{"formula": "Fe4Co5Ge3", "sg": "I-4m2", "xc": "r²SCAN", "density [g/cm³]": 8.85, "energy above competing phases [meV/atom]": 5, "cohesive energy [eV/atom]": 4.67, "states at Fermi level [per eV per atom]": 0.22}
{"formula": "tetragonal copper tungsten sulfide", "sg": "I-42m", "xc": "PBE", "density [g/cm³]": 4.09, "energy above competing phases [meV/atom]": 0, "cohesive energy [eV/atom]": 4.43}